First-principles data

Task: estimate the r2SCAN result for BaAu4In2 [I4/mmm].
Answer: average volume per atom 22 Å³/atom

Q: What does r²SCAN+rVV10 give for ordered Cs₀.₆₂₅K₀.₃₇₅Cl [R3̄m, no. 166]?
A: The average volume per atom is 37 Å³/atom.

Q: What does r2SCAN give for CsKSeO₃ [P3̄m1, no. 164]?
A: The average volume per atom is 21 Å³/atom.

Task: estimate the r2SCAN result for Zr2V3Ir [P63/mmc].
Answer: average volume per atom 16 Å³/atom